Simulation summary

## LaBi2AlO6 (R3), neutral O vacancy (3-fold site), 30-atom cell, from the pure elements
r2SCAN+rVV10 results
formation energy: 3.84 eV

## cubic Zr6AuGa (#200), substitutional Zn on the Ga site (Zn_Ga), 1 of 4 replaced
HSE06 results
electronic DOS in a window of about ±0.4 eV centered on the Fermi energy: 0.695 states/eV per atom

## AgGa2AsSe2 (I-4m2), (100) surface, 6.0 Å film
r²SCAN results
remark: doubtful
work function Φ: 4.70 eV

## CaCu2Al (R-3m)
PET-OMat-S (machine-learned potential) results
Voigt–Reuss–Hill shear modulus: 32.21 GPa
Young's modulus (Voigt–Reuss–Hill average): 81.19 GPa
stiffness matrix element C11: 149.4 GPa
stiffness matrix element C12: 49.21 GPa
stiffness matrix element C13: 17.13 GPa
stiffness matrix element C33: 78.71 GPa

## hexagonal Bi3Se3O(0001) surface (#176), slab thickness = 9.0 Å
r2SCAN+rVV10 results
electronic DOS in a window of about ±0.2 eV centered on the Fermi energy: 0.259 states/eV per atom

## orthorhombic BeHgS2(100) surface (#33), slab thickness = 16.0 Å
HSE12s results
ionization potential (IP): 6.67 eV

## monoclinic Rh8Pt3 (#12), substitutional Au on the Rh site (Au_Rh) (site 1 of 4), 1 of 24 replaced
optPBE-vdW results
electronic DOS in a window of about ±0.4 eV centered on the Fermi energy: 1.548 states/eV per atom

## Pd2AuIn2, (100)-oriented film, ca. 11 Å thick, in the ordered crystal's own setting, outermost In sites occupied by Sb
r²SCAN results
electronic DOS in a window of about ±0.2 eV centered on the Fermi energy: 0.388 states/eV per atom